Computed values

fluorine substituting for oxygen in amorphous InGaZnO4 generated with a cooling rate of 3 K/ps, O site originally coordinated by Ga (1.82 Å), Zn (1.91 Å) and In (2.07 Å) by HSE06 (relaxed in HSE06) (remark: a learned potential made the glass; not checked against measurements; one site in one model) => Fermi level, counted upwards from the conduction band minimum, at which the ion takes two electrons and parts into a neutral O vacancy and a distant ion (charge +1) 0.52 eV